Computed values

trigonal Ba$_{2}$OBrF (P3m1) by HSE06 → computed lowest direct bandgap 4.82 eV, computed E$_{g}$ (with SOC) 4.56 eV
C21H16FN (P-1) by HSE06 → computed lowest direct bandgap 3.59 eV, computed E$_{g}$ (with SOC) 3.52 eV